{"compound": "Sc2Si2O7", "space_group": "P21/c", "method": "derived from first-order quasi-harmonic phonons in HSE06 (with r2SCAN's k-mesh correction)", "thermoelastic relaxation strength Δ_TE (HSE06, T = 300 K) [parts per thousand]": 2.30}
{"compound": "Y2Sc4Si6O21", "space_group": "C2/m", "method": "derived from first-order quasi-harmonic phonons in HSE06 (with r2SCAN's k-mesh correction)", "thermoelastic relaxation strength Δ_TE (HSE06, T = 300 K) [parts per thousand]": 1.43}